Calculated properties

Compound & Space group & System & Theory & Remark & Result \\
\hline
hexagonal lanthana & - & N_O–Si_La complex, charge -2, on the O site with 6 La at 2.73 Å, atom: O with 1 Si at 1.76 Å and 3 La at 2.51 to 2.71 Å, 1.8 Å from the defect & PBEsol ΔSCF on r2SCAN geometries & such values missed their lab check & O 1s XPS chemical shift vs. the equivalent site in the defect-free crystal 0.25 eV; O 1s core-level binding energy shift relative to the average over O sites in the perfect crystal 0.38 eV \\
pristine cobalt (0001) substrate & - & Hf atom (bonded to 10 C and 2 Cl, and to 2 Co of the surface) of intact adsorbed HfCp2Cl2, adsorbed at an areal density of 1.19/nm² & r2SCAN on r2SCAN+rVV10 geometries & - & Hf Bader charge (ground state) 2.01 e; Bader charge on Hf in the core-hole state, including the charge of the hole 1.65 e; site-resolved Hf spin moment in the electronic ground state -0.09 μB; local spin magnetic moment on Hf in the core-hole state -0.13 μB; increase in the adsorbate's Bader electron population with the core hole (an overestimate of the charge transfer) 1.06 \\
gas-phase dissociative electron attachment e⁻ + La(NH2)(NMe2)2 → La(NH2)(NMe2)⁻ + NMe2 & - & - & ωB97M-V//ωB97X-D3(BJ) & not checked against measurements & thermodynamic threshold (T = 0 K) 2.90 eV \\
monoclinic β polymorph of Ga2O3 (C2/m) with Ga-site As doping (site fraction 4.17%, dopant density 1.6×10²¹/cm³) & - & charge-neutral periodic doping, site bonded to 6 oxygen atoms, cell fixed to the undoped r2SCAN lattice, dopant site symmetry m, no spin-orbit interaction & TASK on r2SCAN geometries & not checked against measurements; another form is close in energy, and other methods may prefer it & Ev(doped) − Ev(undoped) for the lowest sublevel of the split edge -0.072 eV; spectral weight w of the lowest-lying state split from the VB edge 12 %; doping-induced shift of the second-lowest sublevel of the split valence band edge -0.029 eV; spectral weight carried by the second-lowest component of the split valence band maximum 81 % \\
added Ag atom in a-HfO2 & - & cell average, taking the minimum-energy configuration from each cell & r2SCAN+rVV10 on r2SCAN geometries & not checked against measurements; a learned potential made the glass; an electronic state is unsure & trap level Et − Ev (+/−) 3.18 eV \\
Ag interstitial in hydrogenated amorphous silicon carbonitride (a-SiCN:H, 39 at.% H) & - & charge q = +2, EF − E_VBM = Eg/2, mean of the per-cell minimum-energy sites & r2SCAN+rVV10 on r2SCAN geometries & not checked against measurements; the glass is a bond-switching model; charge or spin leaves the guest in some cells & dissolution energy relative to bulk Ag 4.59 eV; dissolution energy with respect to a free Ag atom 1.42 eV \\
amorphous Al2O3 on amorphous InGaZnO4 & - & In atom (bonded to 1 N at 2.12 Å and 5 O at 2.17 to 2.45 Å; bonded to the added N; 1.0 Å into the amorphous InGaZnO4 from the interface) at an O vacancy with added N (charge -1; 0.1 Å into the amorphous InGaZnO4 from the interface) in a stack & r2SCAN ΔSCF on HSE06 geometries & atoms' shifts narrowly missed their lab check; one small model of the interface; includes a wider rearrangement of the stack & In 3d core-level shift relative to the same atom in the defect-free structure -0.50 eV \\
pristine W(110) slab & - & band of the in-plane vibration of H bonded to three W (the lower in wavenumber of 2 such; 2 modes per cell) at the reacting site after the step aniline → NHPh* + H* (aniline dissociates at a bond to H), cell area 1.1 nm² & r2SCAN+rVV10 & such values missed their lab check in r2SCAN+rVV10; the product may have lower forms & intensity-weighted mean harmonic frequency 588 cm^-1; vibrational wavenumber in the harmonic approximation with hydrogen exchanged for deuterium 497 cm^-1 \\
bare Pd(111) & - & C atom (in C5MoO5; bonded to O, and to 3 Pd of the surface) of reacted Mo(CO)6 (split into C5MoO5 (on Pd) and CO (on Pd)), coverage 0.95 per nm² & r2SCAN ΔSCF on r2SCAN+rVV10 geometries & not checked against measurements; other products may be lower & C 1s core-level shift (work function of the adsorbate-free surface added) with respect to C bound to O and Mo in gaseous molybdenum hexacarbonyl -2.54 eV; initial-state part of the C 1s shift (relative to C bonded to O and Mo in gaseous hexacarbonylmolybdenum, after adding the adsorbate-free surface's work function) 0.53 eV; final-state (screening) part of the C 1s shift (relative to C bonded to O and Mo in gaseous hexacarbonylmolybdenum, after adding the adsorbate-free surface's work function) -3.07 eV \\
oxidation by aqueous H2SO5 of the Si–Si bond in silicon modeled as a Si(SiH3)3–SiH3 cluster & - & 3 extra explicit H2O, preassociated etchant at 1 mol/L, concerted oxidation & ωB97M-V/SMD//B3LYP-D4 & this method missed its lab check & electronic energy change on forming the reactant complex from the isolated reactants -24.0 kJ/mol; electronic energy of the transition state relative to the separated reactants (2 Si-O bonds form, Si-Si breaks, O-O breaks and 2 H transfers) 82.4 kJ/mol; electronic energy change from the isolated reactants to the product complex -505.2 kJ/mol \\
crystalline OsOF5 & - & Pna2_1 molecular solid, Z = 4 & rev-vdW-DF2 & this method missed its lab check on differences between like compounds; melting and decomposition are ignored; this functional's sublimation energies depend on the pseudopotentials & vapour pressure at -125 °C expressed as log₁₀(p/Pa) -1.2; vapour pressure at -75 °C expressed as log₁₀(p/Pa) 2.7; vapour pressure at -25 °C expressed as log₁₀(p/Pa) 5.0; vapour pressure at 25 °C expressed as log₁₀(p/Pa) 6.5; temperature giving 1 Torr saturation vapor pressure over the solid 189 K \\
a 2-atom Pd cluster on bare GaAs(110) & - & lowest form found, unreacted with the surface & HSE06+D3(BJ)//r2SCAN+rVV10 & the same calculation in r2SCAN+rVV10 missed its lab check; an atom lies within the surface & per-atom dissociation energy of the supported cluster into isolated adatoms -0.15 eV; energy to remove one atom from the cluster as an isolated adatom -0.31 eV; Eb = (E_slab + n E_atom − E_cluster/slab)/n 3.35 eV \\
monoclinic HfO2(010) between TiN(001) electrodes with 7.5 more O per nm² & - & Ti atom (bonded to 5 N at 2.08 to 2.17 Å and 1 O at 2.09 Å; bonded to the added O; 4.4 Å into the electrode from the electrode's other outer plane) at interstitial O (2.4 Å into the electrode from the electrode's outer plane) in a stack & r2SCAN ΔSCF & atoms' shifts narrowly missed their lab check; one small model of the interface; includes a wider rearrangement of the stack & Ti 2p core-level shift relative to the same atom in the defect-free structure 0.12 eV \\
HfSiO4 & I41/amd & Fe on Hf's site, charge +1, spin 7/2, about C1 symmetry, nucleus: O with 1 Si at 1.66 Å and 1 Hf at 2.13 Å, 2.82 Å from the atom with the most spin & HSE06 & - & PAW-sphere p spin population of the atom 0.589 electrons \\
GaP (F-43m) with Be on 6.25% of the Ga sites (1.5×10²¹ cm⁻³) & - & periodic array of neutral dopants, at the undoped r2SCAN lattice, no spin-orbit coupling & TASK on r2SCAN geometries & the same calculation in HSE06 missed its lab check & calculated ΔEg on doping (host-like band edges) -0.007 eV \\
a-InGaZnO4 surface at a coverage of 6.9 OH/nm² & - & band of the bend of OH bonded to two Zn (the lower in wavenumber of 2 such; one mode per cell) at the reacting site before the step O-H* + O-SiH3* → (O)2SiH2* + H2 (earlier: SiH3(NiPr2) binds at O-H and loses NiPr2 as HNiPr2), cell area 1.2 nm² & PBEsol & not checked against measurements; one small patch, and a learned potential made the glass; less sure, as it couples to atoms that were held; rough, from few k-points & in-plane infrared intensity Ix + Iy per cell 110 km/mol \\
amorphous In-Ga-Zn-O (In:Ga:Zn = 4:1:1) & - & In atom (bonded to 5 O; to 6 O without the defect; 3.64 Å from the defect) at two interstitial H from a split H2 (charge 0; as one H on metal and a hydroxyl; the metals nearest to either H are In at 1.8 Å, In at 2.6 Å, In at 2.6 Å, In at 2.6 Å and In at 2.7 Å) & LAK on r2SCAN geometries & such values missed their lab check, which had only other elements; a learned potential made the glass & C_Q(¹¹⁵In) -129 MHz \\
amorphous oxide of Ga and Zn in the atomic ratio 1:5 & - & O atom (bonded to 4 Zn; 3.79 Å from the defect) at interstitial H (charge -1; as a hydroxyl; nearest metals Zn at 2.3 Å, Zn at 2.5 Å, Zn at 2.8 Å, Zn at 3.0 Å and Zn at 3.4 Å) & LAK on r2SCAN geometries & such values missed their lab check; a learned potential made the glass; metals trap two of the electrons, and in HSE06 such forms are almost never as stable as charge +1; includes a lasting rearrangement of the glass; the sign means little, as η is near 1 & electric quadrupole coupling constant C_Q of the O-17 nucleus 2.61 MHz \\
HfO2 with the monoclinic P21/c structure, Li acceptors on 6.25% of the cation sublattice, O-site vacancies (4.69%) providing charge compensation & - & zero pressure, one Hf30Li2O61 SQS & r2SCAN+rVV10 & not checked against measurements & Hill bulk modulus, BH 202 GPa; Hill shear modulus, GH 92 GPa \\
wurtzite AlN with P on 2.08% of the anion sites & - & stress-free, Al48PN47 cell, uniform polarization reversal through the layered hexagonal structure & r²SCAN & the same calculation in r2SCAN+rVV10 missed its lab check; real films switch at far lower fields & intrinsic coercive field for forward switching, from the steepest slope of the energy path 33.1 MV/cm; backward intrinsic coercive field (maximum-slope estimate from the switching path) 32.9 MV/cm \\
HZO (HfZrO4) & Pc & Sr_Hf–Vac_O complex, polar orthorhombic phase, alternating Hf/Zr (001) layers, charge state 0, O site coordinated by 2 Hf (2.04–2.13 Å) and 1 Zr (2.17 Å) & r²SCAN & such values missed their lab check & initial-state O 1s core-level shift ΔEB with respect to the perfect crystal for the atom at 3.0 Å from the defect centre 0.09 eV; initial-state O 1s BE shift vs. pristine bulk (one atom at 3.1 Å from the defect center, lower-valued of 2 distinct environments there) -0.56 eV; O 1s BE shift vs. defect-free bulk in the initial-state approximation (single atom 3.1 Å from the defect centre, higher-valued of 2 environments at this distance) 0.48 eV; initial-state O 1s core-level shift ΔEB with respect to the perfect crystal for the atom at 3.3 Å from the defect centre 0.12 eV; initial-state O 1s BE shift vs. pristine bulk (one atom at 3.4 Å from the defect center, lower-valued of 2 distinct environments there) -0.38 eV; O 1s BE shift vs. defect-free bulk in the initial-state approximation (single atom 3.4 Å from the defect centre, higher-valued of 2 environments at this distance) 0.00 eV \\
Br-substituted H/4H-SiC(0001) (one H atop each outermost Si, 1.0 H per nm² replaced) & - & 0.98 nm² surface cell & r2SCAN+rVV10 & from a provisional projection; on the hexagonally stacked one of this polytype's two terraces & mean ICOHP per Br-Si bond, added Br with 1 Si neighbors -6.39 eV; mean ICOBI per Br–Si bond, added Br with 1 Si neighbours 0.86 \\
gaseous Ta(NtBu)F2 & - & name: (tert-butylimido)difluorotantalum & binary-encounter-Bethe (BEB) theory on G0W0 levels//ωB97X-D3(BJ) & not checked against measurements & electron-impact total ionization cross section (TICS) at 10 eV 0.232 Å²; electron-impact total ionization cross section (TICS) at 12 eV 0.914 Å²; electron-impact total ionization cross section (TICS) at 15 eV 2.66 Å²; electron-impact total ionization cross section (TICS) at 20 eV 7.13 Å²; electron-impact total ionization cross section (TICS) at 30 eV 13.6 Å²; electron-impact total ionization cross section (TICS) at 50 eV 19.1 Å² \\
WF6 adsorbed on β-Si3N4(0001) with 6.0 Cl and 6.0 NH per nm² & - & coverage 0.67 per nm², intact & r2SCAN+rVV10 & at best metastable, as a reacted form is lower in r2SCAN+rVV10 & E_def(surface) 0.00 eV; adsorbate strain energy (distortion/interaction analysis) 0.00 eV; interaction energy between the deformed adsorbate and the deformed surface -0.24 eV; non-local van der Waals contribution to the adsorption energy -0.19 eV \\